Simulation summary

crystal; space group; theory; width of hyperbolic range [eV]; mean interband ε2 from 800 to 2500 nm
Sr2MgAg3In4; P-4m2; r2SCAN meta-GGA; 0.00; 28